Simulation summary

GaS [P63/mmc, #194], from an initial WZ structure | DFT (PBEsol) | calculated band gap 0.00 eV [experiment: GaS (β): band gap 2.5 eV (indirect)]